Compound & Symmetry & Method & Average volume per atom [Å3/atom] \\
\hline
NiO3Sr & Pnma, orthorhombic & r²SCAN & 12.0 \\